| Crystal | Space group | Theory | Formation energy [eV per atom] | experiment |
|---|---|---|---|---|
| CsGeAt₃ | R3m | r2SCAN+rVV10 | -0.75 | - |
| Ra2HfSe2S2 | I4/mmm | r2SCAN+rVV10 | -2.17 | - |
| TiAg₂Tl₂S₄ | P4₂/mcm | r2SCAN+rVV10 | -0.72 | - |
| Sc4Zr2S9 | P-3c1 | r2SCAN meta-GGA | -2.02 | - |
| Fe4NiAl5 | Pmmm | r2SCAN meta-GGA | -0.29 | - |
| InPd₂Sc₂ | Immm | r2SCAN meta-GGA | -0.79 | - |
| IrCo₂W | Cmcm | r2SCAN meta-GGA | -0.10 | - |
| NpTmO₄ | R3̄m | r2SCAN meta-GGA | -3.68 | - |
| Sn₃CoMg | C2/m | r2SCAN meta-GGA | 0.08 | - |
| CsNaTlAs | Imm2 | r2SCAN+rVV10 | -0.38 | - |
| LaScSe3 | Pnma | r2SCAN+rVV10 | -2.17 | - |
| Mo₂N | R3̄m | r2SCAN meta-GGA | -0.30 | Mo2N (phase not stated): formation enthalpy = -19.5 kcal/mol (298.15 K, combustion calorimetry) |